Computed values

1. β-Si3N4(0001) with surface group densities of 6.0 nm⁻² for NH2 and 6.0 nm⁻² for NH, etch step (*N)2(*NH)SiCl + HF(g) → (*N)(*NH)SiClF + *NH (HF breaking the Si-N back bond (to *N)), 1.50 nm² slab model: HSE06-D3(BJ)//r2SCAN+rVV10 with a CCSD(T) cluster correction (remark: r2SCAN+rVV10 missed its lab check on barriers; a higher saddle may lie on the way; the saddle covers only a later part of the step) barrier height ΔE‡ above the adsorbed pre-reaction complex 1.85 eV, ETS (relative to separated reactants) 1.10 eV
2. α-cristobalite SiO2(101) with 4.9 single silanols per nm², reaction O-H* + SiHMe(OEt)2 → O-SiHMe(OEt)* + EtOH (first ligand exchange), 1.63 nm² cell: rev-vdW-DF2//r2SCAN+rVV10 (remark: r2SCAN+rVV10 missed its lab check on barriers) intrinsic activation energy (adsorbed state to transition state) 1.08 eV, energy of the transition state with respect to the infinitely separated reactants 0.09 eV, activation barrier for the reverse reaction, starting from the adsorbed products 1.06 eV, overall barrier for reaction and desorption, taken as the largest uphill energy difference from any earlier to any later state 1.08 eV
3. H-terminated Ge(110) (one H per surface Ge atom), etch step (*Ge)(*GeH)2Ge• + CF3I(g) → (*Ge)(*GeH)2GeI + CF3(g) (the dangling bond taking I from CF3I), 1.36 nm² slab model: r2SCAN+rVV10 (remark: this method missed its lab check on barriers; no saddle was found; semilocal DFT tends to lower or remove radicals' barriers; the barrier from the intact adsorbed state is unknown) Ea from the start of the path 0.00 eV, overall reaction barrier, taken as the greatest climb from any state to a later one on the energy profile including desorption 0.17 eV
4. H-terminated Si(111), reaction GeCl4(g) + H* → GeCl3* + HCl(g) (exchange with a surface group; the two bonds swap partners) at a surface Si atom, lateral cell area of 1.15 nm²: rev-vdW-DF2//r2SCAN+rVV10 (remark: not checked against measurements) ΔE‡ (from the adsorbed state) 2.00 eV, TS energy vs. separated reactants 1.71 eV, Ea,rev (from adsorbed products) 2.18 eV, energetic span of the reaction path, desorption included (largest rise from any state to a later one) 2.00 eV
5. otherwise adsorbate-free AlN(11-20), reaction N2H4(g) + H* → N2H3* + H2(g) (exchange with a surface group; the molecule's H atom bonds to the surface group's H atom, and the rest of the molecule stays on the surface) at a surface Al atom, lateral cell size 1.07 nm²: HSE06-D3(BJ)//r2SCAN+rVV10 (remark: not checked against measurements; the barrier may be largely the molecule's release from another site) intrinsic activation energy (adsorbed state to transition state) 1.46 eV, energy of the transition state with respect to the infinitely separated reactants -0.96 eV, Ea,rev from an intermediate 0.72 eV
6. vitreous As2Se3, reaction As-As + HCl → As-Cl + H-As of one molecule with one As-As bond, at the bond with the lowest TS energy found: r2SCAN on r2SCAN+rVV10 geometries (remark: barely checked against measurements; a learned potential made the glass; probably about 0.2 eV too low, to judge by coupled cluster on molecules; a higher saddle may lie on the way) activation energy relative to the molecule's lowest-energy state next to the bond 1.00 eV
7. (0001) surface of α-Al2O3, hydroxylated with 15.3 bridging OH per nm², reaction O-H* + TaF5 → O-TaF4* + HF (first ligand exchange), lateral cell size 1.37 nm²: HSE06-D3(BJ)//r2SCAN+rVV10 (remark: r2SCAN+rVV10 missed its lab check on barriers) intrinsic activation energy (adsorbed state to transition state) 0.73 eV, energy of the transition state with respect to the infinitely separated reactants -1.29 eV, activation barrier for the reverse reaction, starting from the adsorbed products 1.09 eV, overall barrier for reaction and desorption, taken as the largest uphill energy difference from any earlier to any later state 0.73 eV
8. H-covered 4H-SiC(0001) with bilayer steps, apart from the reacting sites, reaction SiH2Cl* + H* → SiH2* + HCl(g) (elimination from an adsorbed fragment; the group's Cl leaves with the other site's H, and its Si atom bonds to that site) at an atom of a step's edge and a top atom bonded to it (C-SiH2Cl and Si-H), lateral cell area of 2.62 nm²: rev-vdW-DF2//r2SCAN+rVV10 (remark: not checked against measurements; the reference surface relaxed to a lower form) activation energy 2.68 eV
9. amorphous InGaZnO4 with 6.9 OH per nm², reaction O-H* + SiH2Cl2 → O-SiH2Cl* + HCl (first ligand exchange), 1.16 nm² cell: RPBE//r2SCAN+rVV10 (remark: r2SCAN+rVV10 missed its lab check on barriers; a higher saddle may lie on the way; one patch of a glass that a learned potential made) intrinsic activation energy (adsorbed state to transition state) 0.05 eV, energy of the transition state with respect to the infinitely separated reactants 0.32 eV, activation barrier for the reverse reaction, starting from the adsorbed products 0.48 eV, overall barrier for reaction and desorption, taken as the largest uphill energy difference from any earlier to any later state 0.32 eV
10. NH2- and H-covered (10-10) face of GaN (one NH2 on each topmost gallium, one H on each topmost nitrogen), etch step *Ga + *NH + HF(g) + NH3(g) → *Ga-F + *NH-H + NH3(g) (HF splitting its H-F bond over Ga and NH, with NH3 as the proton's relay), 0.99 nm² slab model: r2SCAN+rVV10 (remark: not checked against measurements; a barrierless path may exist; a higher saddle may lie on the way; other bonds change too; the saddle covers only a later part of the step) activation barrier from an intermediate 0.51 eV, ETS (relative to separated reactants) -0.74 eV, overall reaction barrier, taken as the greatest climb from any state to a later one on the energy profile including desorption 1.26 eV
11. F-covered monoclinic HfO2(-111), 18.3 F atoms/nm², ligand transfer F* + CCl4 → Cl* + CFCl3, which hands Cl to a top Hf atom (originally bonded to 5 F and 3 O), A = 1.31 nm² per surface cell: RPBE//r2SCAN+rVV10 (remark: r2SCAN+rVV10 missed its lab check on barriers; a lower path may exist; the starting site has a lower form; the surface is metastable, as it has a lower form) barrier height measured from the adsorbed state 1.73 eV, ETS relative to the separated reactants 1.99 eV, reverse activation barrier relative to the adsorbed products 0.19 eV
12. clean GaSb(110) surface, etch step *GaF + HF(g) → *GaF-F + H (on 1 Sb), where F is shared with Ga (HF splitting its H-F bond; once the site has reacted with 1 HF), 1.58 nm² slab model: RPBE//r2SCAN+rVV10 (remark: not checked against measurements) barrier height ΔE‡ above the adsorbed pre-reaction complex 0.75 eV, ETS (relative to separated reactants) 0.40 eV, ΔE‡_rev 0.33 eV
13. vitreous ZnSnO3, reaction Sn-O + NH3 → Sn-NH2 + H-O of one molecule with one Sn-O bond, at one 1.96 Å bond of the attacked SnO5 unit, selected for low transition-state energy, the leaving O bound to 1 Sn and 2 Zn at 110° and 112° from the bond: rev-vdW-DF2 on r2SCAN+rVV10 geometries (remark: barely checked against measurements; a learned potential made the glass; other bonds change too; probably about 0.2 eV too low, to judge by coupled cluster on molecules; the search is unsure in glasses with a metal; the attacked bond doesn't fully break; a higher saddle may lie on the way) activation energy relative to the molecule's lowest-energy state next to the bond 0.55 eV
14. LiF(100), ligand transfer F* + Al(CH3)2(OCH3) → OCH3* + AlF(CH3)2, which hands OCH3 to a top Li atom (originally bonded to 5 F), 1.18 nm² cell: rev-vdW-DF2//r2SCAN+rVV10 (remark: r2SCAN+rVV10 missed its lab check on barriers; a lower path may exist) barrier height measured from the adsorbed state 1.36 eV, ETS relative to the separated reactants 0.09 eV, reverse activation barrier relative to the adsorbed products 0.77 eV, effective barrier including desorption, defined as the largest rise from any state to a later state 1.71 eV
15. hydroxylated ZrO2 (monoclinic) (001), 7.5 bridging OH/nm^2, reaction O-H* + Ta(NMe2)5 → O-Ta(NMe2)4* + HNMe2 (first ligand exchange), lateral cell area of 1.07 nm²: r2SCAN+rVV10 (remark: this method missed its lab check on barriers; crowded by its periodic images) ΔE‡ (from the adsorbed state) 0.16 eV, TS energy vs. separated reactants -1.02 eV, Ea,rev (from adsorbed products) 0.66 eV
16. α-AlF3(01-12) at its fivefold-coordinated site, ligand transfer F* + AlCl(CH3)2 → Cl* + AlF(CH3)2, which hands Cl to a top Al atom (originally bonded to 5 F; already with 1 Cl in place of as many F), A = 1.92 nm² per surface cell: HSE06-D3(BJ)//r2SCAN+rVV10 (remark: r2SCAN+rVV10 missed its lab check on barriers; a lower path may exist; other bonds change too; the products lie above the transition state; the saddle covers only part of the step; the saddle may be that of another motion) Ea from the initial state of the path 0.14 eV, ETS relative to the separated reactants -1.24 eV
17. H-free a-SiO_xC_y with 9 at.% C (cell composition Si42C10O64), reaction Si-O + CH3OH → Si-OCH3 + H-O of one molecule with one Si-O bond, breaking one 1.67 Å bond, chosen for its low saddle-point energy, between an attacked Si with 4 O ligands and a leaving O linking 2 Si at an angle of 133°: r2SCAN+rVV10 (remark: barely checked against measurements; the glass is a bond-switching model; other bonds change too; probably about 0.2 eV too low, to judge by coupled cluster on molecules; includes the molecule's move from another atom, where it may react more easily) activation energy relative to the molecule's lowest-energy state next to the bond 0.53 eV
18. amorphous SnO2, reaction Sn-O + H2O → Sn-OH + H-O of one molecule with one Sn-O bond, at one 2.05 Å bond picked as typical, with the attacked Sn bonded to 6 O, and the leaving O to 3 Sn at angles of 102° and 130° to the bond: r2SCAN+rVV10 (remark: barely checked against measurements; a learned potential made the glass; other bonds change too; probably about 0.2 eV too low, to judge by coupled cluster on molecules; the search is unsure in glasses with a metal; includes the molecule's move from another atom, where it may react more easily; the attacked bond doesn't fully break) activation energy relative to the molecule's lowest-energy state next to the bond 0.09 eV
19. Pt(111) at zero adsorbate coverage, etch step XeF2(g) → F (on 1 Pt) + XeF (on 1 Pt) (XeF2 breaking its Xe-F bond), A = 1.07 nm² per surface cell: rev-vdW-DF2//r2SCAN+rVV10 (remark: not checked against measurements; a structure isn't fully relaxed; its electronic state is in doubt) barrier height measured from the adsorbed state 0.03 eV, ETS relative to the separated reactants -0.30 eV, backward reaction barrier 0.81 eV, overall activation energy, taken as the largest climb from any state to a later one 0.03 eV
20. hydroxylated MgO(111) surface carrying 13.1 bridging OH groups per nm², etch step *Mg + *OH + HF(g) → *Mg-F + H2O(g) (HF turning OH into H2O), 0.91 nm² slab model: RPBE//r2SCAN+rVV10 (remark: not checked against measurements; the saddle may be that of another motion) barrier height ΔE‡ above the adsorbed pre-reaction complex 0.75 eV, ETS (relative to separated reactants) 0.19 eV, Ea,rev (from adsorbed products) 1.52 eV
21. otherwise clean GaAs(111)B-2×2, reaction C(CH3)3* → H* + CH2C(CH3)2(g) (β-hydride elimination; the group's β H atom goes to the As atom that bore the alkyl) at two atoms of one trimer (As-C(CH3)3 and bare As), lateral cell area of 1.66 nm²: rev-vdW-DF2//r2SCAN+rVV10 (remark: not checked against measurements; other bonds change too) activation barrier relative to the start of the reaction pathway 1.22 eV, Ea,rev (from adsorbed products) 0.45 eV